First-principles data

pristine (001) facet of C54-type TiSi2, surface Ti atom (bonded to 8 Si, and to Cl of the adsorbate; 0.1 Å above the adsorbate-free surface's top heavy atom) beside intact adsorbed MoO2Cl2, coverage = 0.64/nm2
functional: r2SCAN ΔSCF on r2SCAN+rVV10 geometries
remark: its lab check passed, but had no case like this; the thin slab distorts; the surface is metastable, as it has a lower form; partly dissociated, with a bond stretched by over 18%; at best metastable, as a reacted form is lower
titanium 2p3/2 core-electron binding energy shift (ΔCEBE) from the same level in the substrate: 0.75 eV
Ti 2p3/2 XPS shift due to initial-state effects, measured from the substrate's own peak: 1.10 eV
Ti 2p3/2 final-state shift vs. the substrate line: -0.35 eV

TiN(111) slab capped by a complete O plane in place of the next N plane, with one O–H bond per three capping O atoms, surface Ti atom (bonded to 3 O, and to 2 F of the adsorbate; 1.0 Å above the adsorbate-free surface's top heavy atom) beside reacted SF6 (split into F4S (with no bond to the surface) and 2 × F (on Ti)), coverage = 1.08/nm2
functional: RPBE ΔSCF on r2SCAN+rVV10 geometries
remark: its lab check passed, but had no case like this; an idealized termination; other products may be lower
titanium 2p3/2 core-electron binding energy shift (ΔCEBE) from the same level in the substrate: 1.60 eV